1. CH3C(C)CHCCH3 + O → CH3C(C)CHCCH2 + OH reaction with all species adsorbed on Ru(0001): optB88-vdW//rev-vdW-DF2 (remark: the same calculation in rev-vdW-DF2 missed its lab check) reaction barrier referenced to the separately adsorbed reactants 1.45 eV
2. CH3NC + O → CH2NC + OH reaction with all species adsorbed on Mo(110): rev-vdW-DF2 (remark: this method missed its lab check) reaction barrier referenced to the separately adsorbed reactants 1.74 eV